DFT results

We ran r2SCAN+rVV10 on orthorhombic CuGaO2 (copper gallium oxide) [Pna2_1] and found that its heat of formation is -1.37 eV/atom.

When rhombohedral V6WSe11S3 [R3] is calculated with r2SCAN+D4, the heat of formation is -0.85 eV/atom.

We ran DFT-r2SCAN on Y4RhSn4 [C2/m] and found that its modulus of rigidity is 40 GPa and its tensile modulus is 102 GPa.

When K3NiO2 [P41212] is calculated with DFT-r2SCAN, the heat of formation is -1.17 eV/atom.

When monoclinic TlBi11In20O48 [C2] is calculated with r2SCANh, the net spin moment is 0.00 μB per atom.

We ran HSEsol on tetragonal Na2LiCuTe2 [P-4m2] and found that its theoretical band-gap energy is 2.12 eV.

When cubic Hg3Te2Br2 [I2_13] is calculated with r2SCAN+rVV10, the compression modulus is 23 GPa.

We ran DFT-r2SCAN on the (01-18) surface of NaZr3N4 [R-3m] and found that its surface energy σ is 1.26 J/m^2.

When monoclinic CrCl2 (chromium(II) chloride) [C2/m] is calculated with r2SCAN+U+rVV10, the heat of formation is -1.35 eV/atom. Measurements on CrCl2 (orthorhombic, Pnnm) find a formation enthalpy of -94.5 kcal/mol (298 K).

When the (100) surface of PdBi3 [Im-3] is calculated with DFT-r2SCAN, the WF is 4.23 eV.

We ran r2SCAN+U+rVV10 on monoclinic NaNi2CoO6 [C2/m] and found that its net spin moment is 0.00 μB per atom.

We ran DFT-r2SCAN on monoclinic Fe5Rh2Pd3 [C2/m] and found that its net spin moment is 1.89 μB per atom.